{"compound": "Si2CGe(11-20)", "space_group": "R3m", "system": "t_film = 6.8 Å", "method": "r2SCAN", "remark": "doubtful: it includes the strain energy of another functional's geometry", "surface energy per unit area [J m-2]": 0.7}
{"compound": "BaTaSbO6", "space_group": "P312", "system": "(11-20) surface, 8.1 Å film", "method": "PBE", "remark": "doubtful: it includes the strain energy of another functional's geometry", "surface energy per unit area [J m-2]": 0.9}
{"compound": "SnRh(001)", "space_group": "P213", "system": "t_film = 5.1 Å", "method": "optB88-vdW", "remark": "doubtful: it includes the strain energy of another functional's geometry", "surface energy per unit area [J m-2]": 0.9}
{"compound": "Mo3W(0001)", "space_group": "R-3m", "system": "t_film = 3.7 Å", "method": "PBEsol", "remark": "doubtful: it includes the strain energy of another functional's geometry", "surface energy per unit area [J m-2]": 3.4}
{"compound": "Al2Ge2O7(001)", "space_group": "C2/c", "system": "t_film = 9.1 Å", "method": "PBE", "remark": "doubtful: it includes the strain energy of another functional's geometry", "surface energy per unit area [J m-2]": 1.1}
{"compound": "Mg6S3Te2Se(10-10)", "space_group": "P31m", "system": "t_film = 19.2 Å", "method": "CHGNet 0.3.0 (machine-learned potential)", "surface energy per unit area [J m-2]": 0.3}
{"compound": "InGaSb2", "space_group": "P3m1", "system": "(11-20) surface, 4.4 Å film", "method": "SevenNet-l3i5 (machine-learned potential)", "surface energy per unit area [J m-2]": 0.3}
{"compound": "Ni3CoB2(110)", "space_group": "Fmm2", "system": "t_film = 5.4 Å", "method": "PBE", "surface energy per unit area [J m-2]": 2.4}